We ran r2SCAN+rVV10 on ordered Sn0.5Ge0.5S0.25Se0.75 [Pm] (biaxially strained by +3% in the (001) plane) and found that its average volume per atom is 25.8 A^3/atom.
When ordered Sn0.5Ge0.5N [I-42d] (3 GPa) is calculated with DFT-PBE, the average volume per atom is 14.4 A^3/atom.